Computed values

With DFT-r2SCAN, we obtain for F-substituted GaN (P63mc, N-site dopant fraction 6.25%, dopant concentration 2.7×10²¹ cm⁻³) (periodic neutral doping, host r2SCAN lattice, single mirror plane at the site, without spin-orbit coupling) (remark: not checked against measurements; another form is close in energy, and other methods may prefer it) a theoretical HOMO–LUMO gap of the doped supercell over the sampled k-points of 1.223 eV.
With TASK on r²SCAN geometries, we obtain for MgZnO<sub>2</sub>:Hf (space group Pmc2₁) with Hf substituting 12.5% of Mg, [Hf_Mg] = 2.6×10²¹ cm⁻³ (ordered (non-random) alloy, ordered array of neutral dopants, undoped-host r2SCAN cell, site point group Cs, SOC off) (remark: not checked against measurements; the host is distorted throughout the cell) a theoretical HOMO–LUMO gap of the doped supercell over the sampled k-points of 1.523 eV.
With HSE06 on r²SCAN geometries, we obtain for InGaZnO<sub>4</sub> in the R3m structure with 25% Ge occupancy of the Zn positions (dopant density 3.1×10²¹ cm⁻³) (Ga and Zn on separate crystal planes, periodically arranged neutral dopants, cell fixed to the undoped r2SCAN one, site point group m, spin-orbit interaction omitted) (remark: not checked against measurements; the host is distorted throughout the cell) a theoretical HOMO–LUMO gap of the doped supercell over the sampled k-points of 1.667 eV.